Within DFT-r2SCAN, C substituting for N (site 2 of 8) in Hf3Zr4TiN8 (space group P3m1) (4.17% C) is found to have a mean density of states in a window of roughly ±0.4 eV centred on E_F of 0.262 states/eV per atom.
Substitutional Ca on the Mg site (Ca(Mg)) (next to 4 Pt and 4 Rh) in Mg3RhPt2 (space group P-3m1) (site fraction 1/24) was studied in r2SCAN+SOC, where its mean density of states in a window of roughly ±0.4 eV centred on E_F equals 0.242 states/eV per atom.
Neutral Mg on the Al site (Mg(Al)) in CaMgAl4 (space group F-43m) (48-atom supercell) was studied in r2SCAN+D3(BJ), where its mean density of states in a window of roughly ±0.4 eV centred on E_F equals 0.468 states/eV per atom.
A neutral C-on-N antisite (site 3 of 5) in Hf4Ti2CN5 (space group P1) (24-atom cell) was studied in DFT-PBEsol, where its mean density of states in a window of roughly ±0.4 eV centred on E_F equals 0.298 states/eV per atom.
Substitutional Pb on the Ag site (Pb(Ag)) (10-fold site) in LaAg9Zn3 (space group P-1) (site fraction 1/18) was studied in DFT-HSE06, where its mean density of states in a window of roughly ±0.4 eV centred on E_F equals 0.330 states/eV per atom.
Substitutional Pd on the Ni site (Pd(Ni)) in Sc3NiZn2 (space group C2/m) (site fraction 1/4) was studied in r2SCAN+rVV10, where its mean density of states in a window of roughly ±0.4 eV centred on E_F equals 0.657 states/eV per atom.
A neutral missing Zr atom (v(Zr)) (site 2 of 2) in MgZr3N (space group Pmmm) (30-atom supercell) was studied in DFT-PBEsol, where its mean density of states in a window of roughly ±0.4 eV centred on E_F equals 0.692 states/eV per atom.
Within HISS, HfWAg (space group P4/nmm) is found to have a mean density of states in a window of roughly ±0.4 eV centred on E_F of 0.328 states/eV per atom.
Within DFT-r2SCAN, Br substituting for S (site 7 of 8) in HfNbSn2S8 (space group P3m1) (1 in 24) (remark: doubtful: the cells may differ in a second way, such as a distortion that only some of them made, so their differences needn't come from the stated change) is found to have a mean density of states in a window of roughly ±0.4 eV centred on E_F of 0.290 states/eV per atom.
Within MVS, a neutral Nb self-interstitial (Nb(i)) in CaNb3O8 (space group Cm) (36-atom supercell) is found to have a mean density of states in a window of roughly ±0.4 eV centred on E_F of 0.371 states/eV per atom.
Within DFT-r2SCAN, Ta substituting for W in ZrW4O12 (space group I4/mmm) (1 in 8) is found to have a mean density of states in a window of roughly ±0.4 eV centred on E_F of 0.255 states/eV per atom.
Substitutional Te on the S site (Te(S)) in TaSn3SSe7 (space group P3m1) (site fraction 1/4) was studied in TASK, where its mean density of states in a window of roughly ±0.4 eV centred on E_F equals 0.182 states/eV per atom.
Within rev-vdW-DF2, VRhMn2Se8 (space group P-1) is found to have a mean density of states in a window of roughly ±0.4 eV centred on E_F of 0.581 states/eV per atom, a near-E_F spin polarization of 23.88 % and a largest single-site spin moment (m_max) of 2.864 Bohr magnetons.
Within r2SCAN+D3(BJ)-ATM, substitutional O on the C site (O(C)) (site 1 of 2) in Ti5C3P2 (space group R-3m) (site fraction 1/12) is found to have a mean density of states in a window of roughly ±0.4 eV centred on E_F of 0.373 states/eV per atom.
Within DFT-PBEsol, rhombohedral perovskite LaNiO3 is found to have a mean density of states in a window of roughly ±0.4 eV centred on E_F of 0.414 states/eV per atom.
Within DFT-HSE06, a neutral missing Ba atom (v(Ba)) (site 2 of 2) in Ba2AuSi (space group R3m) (28-atom supercell) is found to have a mean density of states in a window of roughly ±0.4 eV centred on E_F of 0.519 states/eV per atom.